Simulation summary

formula	space group	system	method	remark	result
WZ InAs	-	Ti-on-In substitution, 1/18 substitution	r²SCAN	doubtful: the moment doesn't fit the electron count, so bands are partly filled on this k-mesh	total spin moment per cell 0.750 Bohr magnetons; largest atomic spin magnetic moment 0.663 Bohr magnetons
ScCuOS	P4/nmm	-	r²SCAN	-	Debye characteristic temperature from elastic data 346.6 K
Ag₃CuF₈	R3̄m	Cd-on-Cu substitution, 1/4 substitution	PET-OMat-S (machine-learned potential)	-	ΔE_sub -1.42 eV
Rb2AgBr3Cl	Amm2	Se substituting for Cl, 12.5% Se	r²SCAN	doubtful: the cells may differ in a second way, such as a distortion that only some of them made, so their differences needn't come from the stated change	mean separation between the doped site and its nearest neighbour (NN) 2.593 Å
CoFeNiO4	Imma	neutral O vacancy (next to 1 Co, 1 Fe and 2 Ni), 28-atom cell	HISS	-	calculated widest band gap in the vicinity of the Fermi level 2.180 eV; calculated E_gap (HOMO-LUMO) 2.180 eV; total spin moment per cell 28 Bohr magnetons; largest atomic spin magnetic moment 4.045 Bohr magnetons
CdZn₃S₄	Cm	-	r²SCAN+SOC	doubtful: it includes the strain energy of another functional's geometry	formation enthalpy -0.93 eV/atom
YSc₄In₃N₈	P2/m	neutral missing Sc atom (site 2 of 2), supercell of 32 atoms	r²SCAN	doubtful: the moment doesn't fit the electron count, so bands are partly filled on this k-mesh	total spin moment per cell 2.664 Bohr magnetons; largest atomic spin magnetic moment 0.328 Bohr magnetons
Cd₂Hg₂SSe₃(112̄0) slab	P3m1	d_slab = 6.4 Å	HISS	-	electron affinity χ 3.95 eV